{"compound": "Al2GeMn", "system": "slab model of the (001) surface, about 8 Å thick (on the ordered crystal's own axes), with In for the outermost Al", "method": "DFT (r2SCAN)", "remark": "doubtful", "WF [eV]": 4.1}
{"compound": "CdMgSeTe", "space_group": "R3m", "system": "Bi_Cd, 1 in 16", "method": "CAM-B3LYP", "remark": "doubtful: the k-mesh, or the interpolation on it, may be too coarse", "theoretical largest E_g near the Fermi energy [eV]": 2.491, "cell spin magnetic moment [μ_B]": 1, "largest local spin magnetic moment μ_spin [μ_B]": 0.009}